## GaNb2V3 in No. 194
r2SCAN results
intraband plasma frequency: 3.66 eV
rms electron group velocity at EF: 2.72 ×10⁵ m/s
ρ0λ product: 10.9 ×10⁻¹⁶ Ω m²

## Cu2KSb2Y in No. 164
r2SCAN+rVV10 results
intraband plasma frequency: 2.22 eV
rms electron group velocity at EF: 4.95 ×10⁵ m/s
ρ0λ product: 56.9 ×10⁻¹⁶ Ω m²
smallest principal plasma frequency: 0.24 eV
maximum plasma frequency: 2.71 eV
product of resistivity and electron mean free path along the most favourable axis: 38.2 ×10⁻¹⁶ Ω m²